{"compound": "NiPt3Si8Ti4", "space_group": "No. 6", "system": "-1% [001] uniaxial strain", "method": "DFT-PBE", "unit-cell parameter a [Å]": 5.814, "lattice constant b [Å]": 3.640, "c-axis length [Å]": 11.60, "ρ_calc [g/cm³]": 7.188, "mean NN distance [Å]": 2.440, "shortest center-to-vertex distance in the Pt coordination polyhedron [Å]": 2.415}
{"compound": "Cd2Cl6Zn", "space_group": "No. 12", "method": "PBE+D3(BJ)", "unit-cell parameter a [Å]": 11.90, "lattice constant b [Å]": 3.751, "c-axis length [Å]": 10.44, "ρ_calc [g/cm³]": 3.890, "mean NN distance [Å]": 2.552, "lattice parameter β (conventional cell) [°]": 112.9}
{"compound": "HfNb2O8Ti", "space_group": "No. 6", "method": "DFT-r2SCAN", "unit-cell parameter a [Å]": 4.799, "lattice constant b [Å]": 3.038, "c-axis length [Å]": 9.586, "ρ_calc [g/cm³]": 6.417, "mean NN distance [Å]": 1.994, "lattice parameter β (conventional cell) [°]": 90.04}
{"compound": "SeTe3TiW", "space_group": "No. 156", "method": "rev-vdW-DF2", "unit-cell parameter a [Å]": 3.569, "c-axis length [Å]": 13.67, "ρ_calc [g/cm³]": 7.640, "mean NN distance [Å]": 2.687, "shortest center-to-vertex distance in the Te coordination polyhedron [Å]": 2.741, "longest Te bond length in the first coordination shell [Å]": 2.806}